Computed values

Within ωB97M-V/SMD//B3LYP-D4 with no outer waters, the solution-phase step [Hf(H₃SiO₄)(OH)(H₂O)₅]²⁺ + H₄SiO₄ → [Hf(H₃SiO₄)₂(H₂O)₆]²⁺ (solvent: water) (ligand, in any protonation state: silicate) (remark: not checked against measurements, and ωB97M-V/SMD's mean absolute error on binding constants is 9.3 log units) is found to have a base-10 logarithm of the equilibrium constant at 25 °C of 1.1 and a standard-state reaction Gibbs free energy (25 °C) of -6.4 kJ/mol.
the aqueous equilibrium [Ge(OH)4] + C6H6O ⇌ [Ge(C6H5O)(OH)3(H2O)] (ligand, in any protonation state: phenolate) was studied in r²SCAN-D4/SMD//B3LYP-D4 with 12 explicit outer waters (remark: not checked against measurements, and ωB97M-V/SMD's mean absolute error on binding constants is 2.5 log units), where its base-10 logarithm of the equilibrium constant at 25 °C equals -3.0.
the solution-phase reaction C₆H₆O₃ + [TiO(OH)₄]²⁻ → H₂O + [TiO(C₆H₅O₃)(OH)₃]²⁻ (solvent: water) (ligand, in any protonation state: maltolate) was studied in PBE0-D3(BJ)/SMD//B3LYP-D4 with no outer waters (remark: not checked against measurements, and ωB97M-V/SMD's mean absolute error on binding constants is 9.3 log units), where its base-10 logarithm of the equilibrium constant at 25 °C equals 5.2.
the binding of neutral C₅H₂F₆O₂ to [Hf(OH)₄(H₂O)₂] in water yielding [Hf(C₅HF₆O₂)(OH)₃(H₂O)] and 2 H₂O (ligand, in any protonation state: hexafluoroacetylacetonate) was studied in PBE0-D3(BJ)/SMD//B3LYP-D4 with no outer waters (remark: not checked against measurements, and ωB97M-V/SMD's mean absolute error on binding constants is 9.3 log units), where its base-10 logarithm of the equilibrium constant at 25 °C equals 10.7.
the complexation reaction [WO₄]²⁻ + C₂H₄O₃ = [WO₂(C₂H₂O₃)(OH)₂]²⁻ in water (ligand, in any protonation state: glycolate) was studied in ωB97M-V/SMD//B3LYP-D4 with 12 explicit outer waters (remark: not checked against measurements, and ωB97M-V/SMD's mean absolute error on binding constants is 2.5 log units), where its base-10 logarithm of the equilibrium constant at 25 °C equals 5.3 and its standard-state reaction Gibbs free energy (25 °C) equals -30.1 kJ/mol.
the reaction of [TiO(H₂O)₅]²⁺ with C₂H₄O₃ in water to give [Ti(C₂H₃O₃)(OH)(H₂O)₄]²⁺ and H₂O (ligand, in any protonation state: glycolate) was studied in LC-ωPBE-D3(BJ)/SMD//B3LYP-D4 with no outer waters (remark: not checked against measurements, and ωB97M-V/SMD's mean absolute error on binding constants is 9.3 log units), where its base-10 logarithm of the equilibrium constant at 25 °C equals -2.0.
the binding of neutral C₇H₆O₃ to [TaO(OH)₃(H₂O)₂] in water yielding [Ta(C₇H₄O₃)(OH)₃(H₂O)] and 2 H₂O (ligand, in any protonation state: salicylate) was studied in r²SCAN-D4/SMD//B3LYP-D4 with 12 explicit outer waters (remark: not checked against measurements, and ωB97M-V/SMD's mean absolute error on binding constants is 2.5 log units), where its base-10 logarithm of the equilibrium constant at 25 °C equals 7.2.
the aqueous equilibrium [Zr(OH)2(H2O)6]²⁺ + C2H4O3 ⇌ [Zr(C2H3O3)(OH)(H2O)5]²⁺ + 2 H2O (ligand, in any protonation state: glycolate) was studied in ωB97M-V/SMD//B3LYP-D4 with 12 explicit outer waters plus a DLPNO-CCSD(T) correction found without them (remark: not checked against measurements, and ωB97M-V/SMD's mean absolute error on binding constants is 2.5 log units), where its base-10 logarithm of the equilibrium constant at 25 °C equals 8.0.
the aqueous equilibrium [NbO(OH)3(H2O)2] + Br⁻ + H⁺ ⇌ [NbOBr(OH)2(H2O)2] + H2O was studied in r²SCAN-D4/SMD//B3LYP-D4 with no outer waters and a literature proton hydration energy (remark: not checked against measurements, and ωB97M-V/SMD's mean absolute error on binding constants is 9.3 log units), where its base-10 logarithm of the equilibrium constant at 25 °C equals 4.4.
Within r²SCAN-D4/SMD//B3LYP-D4 with 12 explicit outer waters, the solution-phase equilibrium C₄H₆O₅ + [Hf(OH)₂(H₂O)₆]²⁺ ⇌ [Hf(C₄H₄O₅)(H₂O)₅]²⁺ + 3 H₂O (solvent: water) (ligand, in any protonation state: L-malate) (remark: not checked against measurements, and ωB97M-V/SMD's mean absolute error on binding constants is 2.5 log units) is found to have a base-10 logarithm of the equilibrium constant at 25 °C of 4.9.
Within DLPNO-CCSD(T)/CBS//B3LYP-D4 plus ωB97M-V/SMD solvation with no outer waters, the solution-phase reaction C₂H₅NO₂ + [Sn(OH)₆]²⁻ → H₂O + [Sn(C₂H₄NO₂)(OH)₅]²⁻ (solvent: water) (ligand, in any protonation state: glycinate) (remark: not checked against measurements, and ωB97M-V/SMD's mean absolute error on binding constants is 9.3 log units) is found to have a base-10 logarithm of the equilibrium constant at 25 °C of 3.8.
the aqueous equilibrium [Hf(OH)4(H2O)2] + C6H5NO2 ⇌ [Hf(C6H4NO2)(OH)3(H2O)2] + H2O (ligand, in any protonation state: picolinate) was studied in r²SCAN-D4/SMD//B3LYP-D4 with no outer waters (remark: not checked against measurements, and ωB97M-V/SMD's mean absolute error on binding constants is 9.3 log units), where its base-10 logarithm of the equilibrium constant at 25 °C equals 5.1.
Within LC-ωPBE-D3(BJ)/SMD//B3LYP-D4 with no outer waters, the complexation reaction [Hf(OH)₄(H₂O)₂] + C₅H₉NO₂ ⇌ [Hf(C₅H₉NO₂)(OH)₄(H₂O)] + H₂O in aqueous medium (ligand, in any protonation state: L-prolinate) (remark: not checked against measurements, and ωB97M-V/SMD's mean absolute error on binding constants is 9.3 log units) is found to have a base-10 logarithm of the equilibrium constant at 25 °C of 3.2.
the reaction [VO(C₆H₅O₂)(OH)(H₂O)₂]⁺ + C₆H₆O₂ ⇌ [VO(C₆H₅O₂)₂(H₂O)₂]⁺ + H₂O in aqueous solution (ligand, in any protonation state: catecholate) was studied in r²SCAN-D4/SMD//B3LYP-D4 with 12 explicit outer waters (remark: not checked against measurements, and ωB97M-V/SMD's mean absolute error on binding constants is 2.5 log units), where its base-10 logarithm of the equilibrium constant at 25 °C equals -0.1.
[WO₂(C₂H₄NO₂)(OH)₂]⁻ + C₂H₅NO₂ = [WO₃(C₂H₄NO₂)(C₂H₅NO₂)]⁻ + H₂O (aqueous) (ligand, in any protonation state: glycinate) was studied in ωB97M-V/SMD//B3LYP-D4 with no outer waters (remark: not checked against measurements, and ωB97M-V/SMD's mean absolute error on binding constants is 9.3 log units), where its base-10 logarithm of the equilibrium constant at 25 °C equals -1.2 and its standard-state reaction Gibbs free energy (25 °C) equals 6.6 kJ/mol.
the binding of neutral C₆H₈O₇ to [TeO(OH)₂(H₂O)₂] in water yielding [Te(C₆H₆O₇)(OH)₂(H₂O)] and 2 H₂O (ligand, in any protonation state: citrate) was studied in ωB97M-V/SMD//B3LYP-D4 with 12 explicit outer waters (remark: not checked against measurements, and ωB97M-V/SMD's mean absolute error on binding constants is 2.5 log units), where its base-10 logarithm of the equilibrium constant at 25 °C equals 5.6 and its standard-state reaction Gibbs free energy (25 °C) equals -32.2 kJ/mol.
Within LC-ωPBE-D3(BJ)/SMD//B3LYP-D4 with no outer waters and a literature proton hydration energy, the reaction [Nb(SO₄)(OH)₃(H₂O)₂] + HSO₄⁻ + H⁺ ⇌ [NbO(HSO₄)(SO₄)(H₂O)₃] + H₂O in aqueous solution (ligand, in any protonation state: sulfate) (remark: not checked against measurements, and ωB97M-V/SMD's mean absolute error on binding constants is 9.3 log units) is found to have a base-10 logarithm of the equilibrium constant at 25 °C of -1.4.
Within r²SCAN-D4/SMD//B3LYP-D4 with no outer waters, [Sb(OH)₆]⁻ + H₄SiO₄ = [Sb(H₃SiO₄)(OH)₅]⁻ + H₂O (aqueous) (ligand, in any protonation state: silicate) (remark: not checked against measurements, and ωB97M-V/SMD's mean absolute error on binding constants is 9.3 log units) is found to have a base-10 logarithm of the equilibrium constant at 25 °C of 2.6.
the aqueous equilibrium [Ge(OH)₅]⁻ + C₇H₆O₃ ⇌ [Ge(C₇H₄O₃)(OH)₃]⁻ + 2 H₂O (ligand, in any protonation state: salicylate) was studied in PBE0-D3(BJ)/SMD//B3LYP-D4 with no outer waters (remark: not checked against measurements, and ωB97M-V/SMD's mean absolute error on binding constants is 9.3 log units), where its base-10 logarithm of the equilibrium constant at 25 °C equals 6.5.
Within DLPNO-CCSD(T)/CBS//B3LYP-D4 plus ωB97M-V/SMD solvation with no outer waters, the solution-phase reaction C₇H₆O₃ + [SiO₂(OH)₂]²⁻ → H₂O + [SiO(C₇H₄O₃)(OH)₂]²⁻ (solvent: water) (ligand, in any protonation state: salicylate) (remark: not checked against measurements, and ωB97M-V/SMD's mean absolute error on binding constants is 9.3 log units) is found to have a base-10 logarithm of the equilibrium constant at 25 °C of 13.6.
Within ωB97M-V/SMD//B3LYP-D4 with no outer waters, the conversion of [MoO(OH)₃(H₂O)] to [MoO(H₃SiO₄)(OH)₂(H₂O)₂] by uptake of one H₄SiO₄ molecule in water (ligand, in any protonation state: silicate) (remark: not checked against measurements, and ωB97M-V/SMD's mean absolute error on binding constants is 9.3 log units) is found to have a base-10 logarithm of the equilibrium constant at 25 °C of 0.1 and a standard-state reaction Gibbs free energy (25 °C) of -0.6 kJ/mol.
Within ωB97M-V/SMD//B3LYP-D4 with 12 explicit outer waters, the aqueous equilibrium [Pt(OH)4(H2O)2] + CH3N5 ⇌ [Pt(CH3N5)(OH)4(H2O)] + H2O (ligand, in any protonation state: 5-aminotetrazolate) (remark: not checked against measurements, and ωB97M-V/SMD's mean absolute error on binding constants is 2.5 log units) is found to have a base-10 logarithm of the equilibrium constant at 25 °C of 7.0 and a standard-state reaction Gibbs free energy (25 °C) of -39.9 kJ/mol.
Within PBE0-D3(BJ)/SMD//B3LYP-D4 with no outer waters, the reaction [Ge(OH)₆]²⁻ + C₂H₅NO₂ ⇌ [Ge(C₂H₃NO₂)(OH)₄]²⁻ + 2 H₂O in aqueous solution (ligand, in any protonation state: acetohydroxamate) (remark: not checked against measurements, and ωB97M-V/SMD's mean absolute error on binding constants is 9.3 log units) is found to have a base-10 logarithm of the equilibrium constant at 25 °C of 8.9.
the aqueous reaction [MoO₃(OH)]⁻ + C₄H₆O₅ → [MoO₂(C₄H₄O₅)(OH)(H₂O)]⁻ (ligand, in any protonation state: L-malate) was studied in PBE0-D3(BJ)/SMD//B3LYP-D4 with no outer waters (remark: not checked against measurements, and ωB97M-V/SMD's mean absolute error on binding constants is 9.3 log units), where its base-10 logarithm of the equilibrium constant at 25 °C equals 1.9.